Calculated properties

With rev-vdW-DF2, we obtain for Br1 H1 in I4mm an E − E(Cmc21) of 42.12 meV/atom.
Calculations on S1 Se1 Sn1 in P6<sub>3</sub>mc (+3% biaxial strain in the (0001) plane, other dimensions held) with LDA yield a min. optical phonon freq. at Γ (imag. as negative) of 23.17 cm⁻¹.
With HSE06+D3, we obtain for Br1 C5 F3 O1 S1 in P2<sub>1</sub>/c a calculated smallest direct gap of 4.202 eV.
With r2SCAN, we obtain for ordered ScZr<sub>0.5</sub>Ti<sub>0.5</sub>Co<sub>2</sub> in P4/mmm (+1.2% biaxial strain in the (100) plane) (remark: doubtful) a net magnetic moment μ of 0.28 Bohr magnetons per atom.
Calculations on Ag1 Cu3 Ni1 in Cm with MACE-MPA-0 (machine-learned potential) yield a formation energy of 0.10 eV atom⁻¹.
With r2SCAN+rVV10, we obtain for C1 O1 S1 in R3m a calculated smallest direct gap of 5.140 eV.
Calculations on Co1 Cu1 Pt4 Ru2 in P4/mmm (-1% biaxial strain in the (001) plane) with HSE06 yield a calculated energy band gap of 0.00 eV.
Calculations on MgHgZn2Te4 in Amm2 with HSE06 yield a calculated smallest direct gap of 1.355 eV and a hole effective mass (harmonic mean over directions) of 0.211 m_e.
With MACE-MPA-0 (machine-learned potential), we obtain for Al5 Ti6 V1 in P2/m a bulk elastic modulus of 125 GPa.
Experiment gives CoCl2 (R-3m) an ordered moment of 3.1 μB (rhombohedral, for Co, neutron diffraction). With LDA+U, we obtain for CdCl2-type CoCl<sub>2</sub> in R-3m a maximum local spin moment of 2.682 μ_B.
Calculations on Co1 Mn2 O6 Ti1 in R3 with r2SCAN (remark: without LO-TO splitting) yield a maximum zone-center phonon frequency (no LO-TO splitting) of 663 cm⁻¹.
In the lab, Ru1 W1 (phase not stated) shows a band gap of 0 eV (a metal, no gap). Calculations on Ru1 W1 in Pmma with PBEsol yield a calculated energy band gap of 0.00 eV.
Calculations on Li5HCl4 in I4/mmm with HSE06 yield a calculated energy band gap of 5.89 eV.
Calculations on Mo3 S1 Se7 Sn1 in Pm with rev-vdW-DF2 yield a density of electronic states g(E) within roughly 0.4 eV on either side of the Fermi level of 0.274 states/eV per atom.
With PBEsol+D3(BJ), we obtain for beta-Ge3N4 in P63/m (remark: doubtful) a hole effective mass (harmonic mean over directions) of 7.274 m_e.
With r2SCAN, we obtain for CaFeSi2 in Cmcm a formation energy of -0.31 eV atom⁻¹.
Calculations on C6H15Cl3CuN2O in Pna21 with HSE06+D3(BJ) yield a calculated energy band gap of 3.26 eV.
Calculations on BiTaO4 in P-4m2 with mBJ yield a m<sub>e</sub>* of 1.02 m_e.
Calculations on Au1 Ba6 Cd1 in I4/mmm with PBEsol (remark: without LO-TO splitting) yield a maximum zone-center phonon frequency (no LO-TO splitting) of 102 cm⁻¹.
With HSE06, we obtain for Mg1 Pb3 S2 Se1 Te1 in P1 a maximum first-shell bond length around tellurium of 3.380 Å.
With MACE-MPA-0 (machine-learned potential), we obtain for Ag1 Nb4 in Fmmm a mean atomic volume of 18.1 Å3/atom.
With PBEsol, we obtain for La1 O2 Te1 Y1 in I4mm (-2.4% biaxial strain in the (001) plane, other dimensions held) a calculated energy band gap of 1.67 eV.
With optPBE-vdW, we obtain for Co1 Pd12 Sn3 in P4/mmm a density of electronic states g(E) within roughly 0.4 eV on either side of the Fermi level of 0.714 states/eV per atom, a near-E<sub>F</sub> spin polarization of -21.74 % and a maximum local spin moment of 2.089 μ_B.
Calculations on ordered Cu<sub>2</sub>NiSi<sub>0.5</sub>Ge<sub>0.5</sub>O<sub>5</sub> in Cm (+2.25% uniaxial strain along [001], other dimensions held) with r2SCAN (remark: doubtful: two programs disagree under PBEsol) yield a net magnetic moment μ of 0.44 Bohr magnetons per atom.